Simulation summary

According to DFT-r2SCAN, the Σ3 (55-1)/(117)[1-10] asymmetric tilt grain boundary in CsCl-type NiAl (remark: a lower structure may exist) has a shortest Al-Al distance of 2.59 Å, a shortest Al-Ni distance of 2.33 Å and a shortest Ni-Ni distance of 2.40 Å.